1. Sr2HoMoO6 (space group P21/c): harmonic phonons (r2SCAN+U, with PBEsol+U's Born charges) RMS displacement of Sr along one axis at 298 K (r2SCAN+U) 0.09 Å, mean strontium vibration frequency ⟨ω⟩ at the r²SCAN+U level 126 cm^-1